Pb₅SnS₆ [P2/m, #10] | HSE06 | a-axis lattice constant 7.279 Å | b-axis lattice constant 4.200 Å | c-axis lattice parameter 10.29 Å | density ρ 7.109 g/cm^3 | average nearest-neighbor distance ⟨dNN⟩ 2.956 Å | conventional-cell β 90.00 deg
Mn₂FeCo [I4̄m2, #119] | PBEsol (remark: doubtful) | a-axis lattice constant 3.456 Å | c-axis lattice parameter 6.957 Å | density ρ 8.979 g/cm^3 | average nearest-neighbor distance ⟨dNN⟩ 2.444 Å | shortest nearest-neighbor distance 2.444 Å
α-strontium metasilicate, Ge-on-O substitution (site 4 of 5), 1/18 substitution | HSE06 | a-axis lattice constant 13.04 Å | b-axis lattice constant 7.285 Å | c-axis lattice parameter 11.25 Å | average distance from the impurity site to its closest neighbour 2.305 Å | relative change in volume per atom 7.849 %
ScAu₅, (010) thin film, roughly 8 angstroms thick | PBEsol | a-axis lattice constant 5.812 Å | b-axis lattice constant 9.202 Å | average nearest-neighbor distance ⟨dNN⟩ 2.827 Å | out-of-plane distance between the outermost atoms 6.029 Å
CdI₂ (cadmium iodide), Al-on-Cd substitution in a sheet, 1/12 substitution | r2SCAN | a-axis lattice constant 4.276 Å | out-of-plane distance between the outermost atoms 3.438 Å | ⟨d⟩ from the doped site to its 6 NNs 2.959 Å | areal strain based on area per atom -0.544 %
Y₃Pd₂Cu [P3̄m1, #164], Fe-on-Pd substitution (site 3 of 3), 1/12 substitution | r2SCAN | a-axis lattice constant 4.932 Å | c-axis lattice parameter 12.10 Å | ⟨d⟩ from the doped site to its 8 NNs 3.026 Å | relative change in volume per atom -0.034 %
SrMgCu₁₀ [Pmmm, #47] | r2SCAN | a-axis lattice constant 4.054 Å | b-axis lattice constant 4.990 Å | c-axis lattice parameter 8.647 Å
CuAl₂O₄ (copper aluminate) [I4₁/amd, #141], Se-on-Cu substitution, 1/4 substitution | PBEsol | a-axis lattice constant 5.769 Å | c-axis lattice parameter 8.155 Å | ⟨d⟩ from the doped site to its 4 NNs 1.972 Å | relative change in volume per atom 2.928 %
In4Ga3P6As [Cm] | PBEsol | a-axis lattice constant 6.998 Å | b-axis lattice constant 4.041 Å | c-axis lattice parameter 23.34 Å
Ba₂PdCuAl₆ [R3̄m, #166], La-on-Ba substitution, 1/8 substitution | r2SCAN | a-axis lattice constant 6.600 Å | c-axis lattice parameter 17.91 Å | ⟨d⟩ from the doped site to its 22 NNs 3.771 Å | relative change in volume per atom -1.083 %
TlCu2InCl6 [R-3] | r2SCAN | a-axis lattice constant 6.670 Å | c-axis lattice parameter 21.58 Å
Ag₅Al, (112̄0) thin film, ~9 Å slab cut parallel to the {110} planes of the cubic parent structure | PBEsol | a-axis lattice constant 5.004 Å | b-axis lattice constant 13.68 Å | average nearest-neighbor distance ⟨dNN⟩ 2.731 Å | out-of-plane distance between the outermost atoms 7.216 Å
ScRhAu₂ [P4/mmm, #123], Zr-on-Sc substitution, 1/8 substitution | r2SCAN | a-axis lattice constant 3.984 Å | c-axis lattice parameter 4.194 Å | ⟨d⟩ from the doped site to its 12 NNs 2.868 Å | relative change in volume per atom 0.630 %
cinnabar (HgS) [P3221], Na substituting for Hg, 1 in 12 | r²SCAN+rVV10 | a-axis lattice constant 4.083 Å | c-axis lattice parameter 9.629 Å | ⟨d⟩ from the doped site to its 2 NNs 2.702 Å | relative change in volume per atom -2.881 %
MnAu₃ [I4/mmm, #139] | PBEsol | a-axis lattice constant 4.012 Å | c-axis lattice parameter 8.103 Å | density ρ 16.45 g/cm^3 | average nearest-neighbor distance ⟨dNN⟩ 2.837 Å | shortest nearest-neighbor distance 2.837 Å
Fe₃Co₄ [R3̄m, #166] | PBEsol | a-axis lattice constant 3.951 Å | c-axis lattice parameter 16.94 Å